Within r²SCAN, amorphous SiO₂/largely crystalline HfO₂ with a layer of Te-Dy oxide containing 75% Te and 25% Dy (remark: a learned potential made the glass) is found to have a threshold shift of -0.775 V, an added thickness of 3.395 Å and an energy per cation from its crystalline oxide of -0.252 eV.

Within r²SCAN, VNi₂ on top of α-Ga₂O₃(0001) is found to have an interface energy of 1.54 J/m².

MoTeSe/GaS bilayer was studied in r2SCAN+rVV10 with HSE06 band edges, where its electron barrier from the lower sheet into the upper equals -0.643 eV.

Within r2SCAN+rVV10 with HSE06 band edges, a film of NiMnSb(110) [F4̄3m] on InGaP₂(100) [P4̄m2] [zincblende (110)] (remark: this method failed a lab check: a barrier's change between two metals on one substrate) is found to have an electron barrier of 0.68 eV and a hole barrier of 1.10 eV.

ZrN(100) [Fm3̄m]/ZrO₂(100) [Pca2₁] was studied in r2SCAN+rVV10, where its shortest distance across equals 2.09 Å and its interface dipole equals -1.87 eV.

NbO₂(100) [I4₁/a]/CuInO₂(011̄2) [R3̄m] was studied in r2SCAN+rVV10, where its work of separation equals 0.93 J/m², its shortest distance across equals 2.10 Å and its interface dipole equals -0.20 eV.

Bi(0001) deposited on NiGe(111) (MnP type) was studied in r2SCAN+rVV10, where its work of separation equals 0.77 J/m², its work of adhesion (at most twice the metal's surface energy) equals 0.62 J/m², its contact angle equals 0 degrees and its spacing equals 2.17 Å.

Within r2SCAN+rVV10 with HSE06 band edges, a film of BaAg₅(0001) [P6/mmm] on AlInP₂(100) [P4̄m2] [zincblende (110)] (remark: this method failed a lab check: a barrier's change between two metals on one substrate) is found to have an electron barrier of 1.07 eV and a hole barrier of 1.12 eV.

Within r2SCAN+rVV10 with HSE06 band edges, a Ga₃PO₇(112̄0) [R3m]/Si(111) [Fd3̄m] heterostructure is found to have a valence offset (film less substrate) of -3.22 eV and a conduction offset (film less substrate) of 1.13 eV.

Ni(001) deposited on YAlO₃(001) (orthorhombic perovskite type) was studied in r2SCAN+rVV10, where its spacing equals 1.64 Å.

I4/mcm Ta2B(101) on C2/c Bi2Se3O10(110) was studied in r2SCAN+rVV10, where its shortest distance across equals 1.82 Å and its interface dipole equals -1.95 eV.

Within r²SCAN, Hf₃Rh₅ on top of diamond(110) is found to have an interface energy of 4.08 J/m².